Computed values

When Cd on Mg's site in MgCd4Te5 (I-4m2) (in the growth that favours it most) is calculated with r²SCAN+rVV10 with HSE06 band edges, the defect formation energy E^f for a mid-gap Fermi level is 0.00 eV.
When a dilute As solute in L12 ScAl3 (Pm-3m) is calculated with r2SCAN (remark: it replaces Al; with a chemical potential of -0.33 eV for the replaced atom), the enthalpy of dissolution of the solute from its elemental form is 0.04 eV.